Formula	Symmetry	Case	Theory	Result
ordered TaW₀.₅Mo₀.₅	Fm3̄m	neutral tungsten vacancy defect (Vac_W), 32 atoms per supercell	r²SCAN	average displacement of first-nearest-neighbor atoms away from the defect site -0.056 Å; greatest distance moved by any host atom 0.056 Å
WVS4	P-6m2	Cr substituting for V, 1 in 4	rev-vdW-DF2	near-E_F spin polarization -12.83 %; total magnetic moment per cell 0.626 Bohr magnetons; largest on-site spin moment 0.793 Bohr magnetons
Sr₃As₂(0001) slab	P3̄m1	film 20.2 angstroms in thickness	HSE06	conduction band minimum below the vacuum level 1.75 eV
ordered In₀.₆Al₀.₃Ga₀.₁P	Pm	-	PBEsol	atomic volume 23.3 Å3/atom